{"compound": "SrPtGa3", "space_group": "I4mm", "method": "DFT (PBEsol)", "(ρλ)_ab [10⁻¹⁶ Ω m²]": 10.73, "ρλ along the c-axis [10⁻¹⁶ Ω m²]": 17.09, "Poisson's ratio from the Hill-averaged bulk and shear moduli": 0.318, "vL (polycrystal) [km/s]": 3.847, "polycrystalline transverse sound velocity [km/s]": 1.986, "θD from the mean sound velocity [K]": 243.4}
{"compound": "MgAgCu2", "space_group": "I4/mmm", "method": "r2SCAN meta-GGA", "(ρλ)_ab [10⁻¹⁶ Ω m²]": 8.125, "ρλ along the c-axis [10⁻¹⁶ Ω m²]": 7.624}
{"compound": "LaIn3", "space_group": "I4/mmm", "method": "DFT (PBEsol)", "(ρλ)_ab [10⁻¹⁶ Ω m²]": 11.99, "ρλ along the c-axis [10⁻¹⁶ Ω m²]": 10.71}
{"compound": "GeIrRuSi", "space_group": "P4mm", "method": "r2SCAN meta-GGA", "(ρλ)_ab [10⁻¹⁶ Ω m²]": 10.61, "ρλ along the c-axis [10⁻¹⁶ Ω m²]": 9.844}
{"compound": "AuNbZr2", "space_group": "P4/mmm", "method": "r2SCAN meta-GGA", "(ρλ)_ab [10⁻¹⁶ Ω m²]": 8.071, "ρλ along the c-axis [10⁻¹⁶ Ω m²]": 10.81}
{"compound": "HfV2C2N", "space_group": "P3m1", "method": "DFT (PBEsol)", "(ρλ)_ab [10⁻¹⁶ Ω m²]": 11.62, "ρλ along the c-axis [10⁻¹⁶ Ω m²]": 40.05, "Poisson's ratio from the Hill-averaged bulk and shear moduli": 0.229, "vL (polycrystal) [km/s]": 7.745, "polycrystalline transverse sound velocity [km/s]": 4.591, "θD from the mean sound velocity [K]": 708.2}
{"compound": "BaLiSi", "space_group": "P63/mmc", "method": "DFT (PBEsol)", "(ρλ)_ab [10⁻¹⁶ Ω m²]": 13.40, "ρλ along the c-axis [10⁻¹⁶ Ω m²]": 14.01, "Poisson's ratio from the Hill-averaged bulk and shear moduli": 0.400, "vL (polycrystal) [km/s]": 3.266, "polycrystalline transverse sound velocity [km/s]": 1.335, "θD from the mean sound velocity [K]": 149.3}
{"compound": "PdSiTi", "space_group": "P63mc", "method": "DFT (PBEsol)", "(ρλ)_ab [10⁻¹⁶ Ω m²]": 29.52, "ρλ along the c-axis [10⁻¹⁶ Ω m²]": 29.78, "Poisson's ratio from the Hill-averaged bulk and shear moduli": 0.311, "vL (polycrystal) [km/s]": 6.142, "polycrystalline transverse sound velocity [km/s]": 3.216, "θD from the mean sound velocity [K]": 435.9}
{"compound": "Hf2GaC", "space_group": "R-3m", "system": "on the lattice of Ti2GaC", "method": "DFT (PBEsol)", "(ρλ)_ab [10⁻¹⁶ Ω m²]": 11.25, "ρλ along the c-axis [10⁻¹⁶ Ω m²]": 19.61}
{"compound": "PdRh", "space_group": "P3m1", "method": "r2SCAN meta-GGA", "(ρλ)_ab [10⁻¹⁶ Ω m²]": 5.214, "ρλ along the c-axis [10⁻¹⁶ Ω m²]": 9.599}
{"compound": "Mo2NbV", "space_group": "P4/mmm", "method": "r2SCAN meta-GGA", "(ρλ)_ab [10⁻¹⁶ Ω m²]": 6.468, "ρλ along the c-axis [10⁻¹⁶ Ω m²]": 6.261}
{"compound": "ScZr3", "space_group": "P-6m2", "system": "same cell size and shape as YZr3", "method": "r2SCAN meta-GGA", "(ρλ)_ab [10⁻¹⁶ Ω m²]": 17.50, "ρλ along the c-axis [10⁻¹⁶ Ω m²]": 30.83}
{"compound": "GaInLaY", "space_group": "P4mm", "method": "r2SCAN meta-GGA", "(ρλ)_ab [10⁻¹⁶ Ω m²]": 18.49, "ρλ along the c-axis [10⁻¹⁶ Ω m²]": 24.82}
{"compound": "CInZr2", "space_group": "R3m", "system": "same cell size and shape as Nb2InC", "method": "DFT (PBEsol)", "(ρλ)_ab [10⁻¹⁶ Ω m²]": 13.73, "ρλ along the c-axis [10⁻¹⁶ Ω m²]": 82.88}
{"compound": "L10 PdPt", "method": "DFT (PBEsol)", "(ρλ)_ab [10⁻¹⁶ Ω m²]": 3.905, "ρλ along the c-axis [10⁻¹⁶ Ω m²]": 4.200, "relative energy E_rel vs. the CuPt-type polymorph [meV/atom]": 6.15}
{"compound": "CuPt", "space_group": "P4/nmm", "method": "r2SCAN meta-GGA", "(ρλ)_ab [10⁻¹⁶ Ω m²]": 6.278, "ρλ along the c-axis [10⁻¹⁶ Ω m²]": 12.69}
{"compound": "CuNb", "space_group": "P4/mmm", "method": "AM05", "(ρλ)_ab [10⁻¹⁶ Ω m²]": 4.570, "ρλ along the c-axis [10⁻¹⁶ Ω m²]": 11.05}
{"compound": "IrV", "space_group": "I41/amd", "method": "r2SCAN meta-GGA", "(ρλ)_ab [10⁻¹⁶ Ω m²]": 8.674, "ρλ along the c-axis [10⁻¹⁶ Ω m²]": 8.414}
{"compound": "NiAs-type CuSn", "method": "DFT (PBEsol)", "(ρλ)_ab [10⁻¹⁶ Ω m²]": 8.452, "ρλ along the c-axis [10⁻¹⁶ Ω m²]": 10.04}
{"compound": "LaPtSb", "space_group": "P3m1", "method": "r2SCAN meta-GGA", "(ρλ)_ab [10⁻¹⁶ Ω m²]": 39.17, "ρλ along the c-axis [10⁻¹⁶ Ω m²]": 28.11}
{"compound": "Ir3Li", "space_group": "P4/mmm", "method": "DFT (PBEsol)", "(ρλ)_ab [10⁻¹⁶ Ω m²]": 6.417, "ρλ along the c-axis [10⁻¹⁶ Ω m²]": 9.178, "Poisson's ratio from the Hill-averaged bulk and shear moduli": 0.189, "vL (polycrystal) [km/s]": 3.717, "polycrystalline transverse sound velocity [km/s]": 2.303, "θD from the mean sound velocity [K]": 317.4}
{"compound": "GeLa2Y", "space_group": "P4/mmm", "method": "r2SCAN meta-GGA", "(ρλ)_ab [10⁻¹⁶ Ω m²]": 13.93, "ρλ along the c-axis [10⁻¹⁶ Ω m²]": 13.31}
{"compound": "Cu2HfZr", "space_group": "P4mm", "system": "same cell size and shape as HfZrAg2", "method": "r2SCAN meta-GGA", "(ρλ)_ab [10⁻¹⁶ Ω m²]": 10.98, "ρλ along the c-axis [10⁻¹⁶ Ω m²]": 21.07}
{"compound": "Ti3Mo2Rh", "space_group": "P4/mmm", "method": "DFT (PBEsol)", "(ρλ)_ab [10⁻¹⁶ Ω m²]": 6.023, "ρλ along the c-axis [10⁻¹⁶ Ω m²]": 13.51, "Poisson's ratio from the Hill-averaged bulk and shear moduli": 0.384, "vL (polycrystal) [km/s]": 5.686, "polycrystalline transverse sound velocity [km/s]": 2.466, "θD from the mean sound velocity [K]": 336.6}
{"compound": "Ga2MgPt2Sc", "space_group": "P-3m1", "method": "DFT (PBEsol)", "(ρλ)_ab [10⁻¹⁶ Ω m²]": 10.10, "ρλ along the c-axis [10⁻¹⁶ Ω m²]": 10.09, "Poisson's ratio from the Hill-averaged bulk and shear moduli": 0.341, "vL (polycrystal) [km/s]": 4.260, "polycrystalline transverse sound velocity [km/s]": 2.092, "θD from the mean sound velocity [K]": 275.5}
{"compound": "Ag3GaLa", "space_group": "I4mm", "method": "DFT (PBEsol)", "(ρλ)_ab [10⁻¹⁶ Ω m²]": 11.77, "ρλ along the c-axis [10⁻¹⁶ Ω m²]": 12.65, "Poisson's ratio from the Hill-averaged bulk and shear moduli": 0.417}
{"compound": "Al3CuIrNi", "space_group": "P4mm", "method": "DFT (PBEsol)", "(ρλ)_ab [10⁻¹⁶ Ω m²]": 14.27, "Poisson's ratio from the Hill-averaged bulk and shear moduli": 0.282, "vL (polycrystal) [km/s]": 5.904, "polycrystalline transverse sound velocity [km/s]": 3.256, "θD from the mean sound velocity [K]": 463.6}
{"compound": "Ga2HfZn", "space_group": "P4/mmm", "method": "r2SCAN meta-GGA", "(ρλ)_ab [10⁻¹⁶ Ω m²]": 13.31, "ρλ along the c-axis [10⁻¹⁶ Ω m²]": 12.96}
{"compound": "HfMgSc2", "space_group": "P4/mmm", "method": "r2SCAN meta-GGA", "(ρλ)_ab [10⁻¹⁶ Ω m²]": 13.05, "ρλ along the c-axis [10⁻¹⁶ Ω m²]": 69.22}
{"compound": "Sb2Ti", "space_group": "I4/mmm", "method": "optB88-vdW", "(ρλ)_ab [10⁻¹⁶ Ω m²]": 11.62, "ρλ along the c-axis [10⁻¹⁶ Ω m²]": 11.33}
{"compound": "LaRu2GeP", "space_group": "I4mm", "method": "DFT (PBEsol)", "(ρλ)_ab [10⁻¹⁶ Ω m²]": 23.81, "ρλ along the c-axis [10⁻¹⁶ Ω m²]": 9.334, "Poisson's ratio from the Hill-averaged bulk and shear moduli": 0.245, "vL (polycrystal) [km/s]": 5.466, "polycrystalline transverse sound velocity [km/s]": 3.177, "θD from the mean sound velocity [K]": 405.1}
{"compound": "AgInTi", "space_group": "P63/mmc", "method": "DFT (PBEsol)", "(ρλ)_ab [10⁻¹⁶ Ω m²]": 27.53, "ρλ along the c-axis [10⁻¹⁶ Ω m²]": 4.788, "Poisson's ratio from the Hill-averaged bulk and shear moduli": 0.307, "vL (polycrystal) [km/s]": 4.647, "polycrystalline transverse sound velocity [km/s]": 2.453, "θD from the mean sound velocity [K]": 310.8}